Calculated properties

Crystal & Case & Method & Remark & Result \\
\hline
titanium-doped ZrO$_2$ in the polar Pca2_1 phase, Ti on 6.25% of cation sites & (001) film, +2% biaxial strain, one Zr$_{30}$Ti$_2$O$_{64}$ SQS & PBEsol & not checked against measurements & mean static permittivity (at fixed strain) 31.2; static permittivity normal to the film (at fixed strain) 32.7; mean optical permittivity 5.60; static permittivity along the long axis a (at fixed strain) 24.6; static permittivity along b (at fixed strain) 36.3; static permittivity along the polar axis c (at fixed strain) 32.7 \\
substitutional F on the O site in amorphous Ga-Zn-O (Ga:Zn = 2:1) & at the oxygen site bound to gallium at 1.81 and 1.88 Å and to zinc at 1.99 Å before defect formation & r2SCAN & a learned potential made the glass; not checked against measurements; one site in one model & reaction energy of filling the O vacancy (negative if favourable) (from ½F2, charge 0 when empty and +1 when filled, Fermi level at the conduction band minimum) -3.97 eV; reaction energy of filling the O vacancy (negative if favourable) (from ½F2, charge +2 when empty and +1 when filled, Fermi level at the conduction band minimum) -3.69 eV \\